Within DFT-PBE, In3GaAlSb5 (Cm) is found to have a B_0 of 40 GPa.

As measured, HgBa2Ca2Cu3O8 (P4/mmm) has a = 3.86, c = 15.86 Å (tetragonal, with unspecified excess oxygen). Within DFT-PBEsol, HgBa2Ca2Cu3O8 (P4/mmm) is found to have a lattice constant a of 3.836 angstrom, a cell length c of 15.87 angstrom, a mass per unit volume of 6.213 g/cm3, an average nearest-neighbour interatomic distance of 2.098 angstrom, a shortest Ca–X distance (X in the first shell) of 2.465 angstrom and a distance from calcium to the furthest atom in its first coordination sphere of 2.483 angstrom.

Within PET-MAD-S 1.6 (machine-learned potential), PdZnP4 (#7) (uniaxial strain ∥ [001]: -2%) is found to have an average volume per atom of 16.9 Å^3/atom.

Li2TaNbO6 (#148) (external pressure of 9 GPa) was studied in DFT-PBEsol, where its conduction-band effective mass equals 0.62 m0.

Co3Ni4Cu3 (P3m1) (-1% biaxial strain in the (0001) plane) was studied in DFT-r2SCAN, where its ε_⊥ (normal to the (0001) plane) equals 0.582 %.

MgPbSSe (#160) ((11-20) in-plane biaxial strain of -2.4%) was studied in r2SCAN+SOC, where its conduction-band effective mass equals 0.31 m0.

Within DFT-PBEsol, WSiO4 (#216) is found to have a ΔE_f of -1.84 eV atom⁻¹.

Within DFT-PBEsol, In6N5P (P3m1) is found to have an average volume per atom of 16.8 Å^3/atom.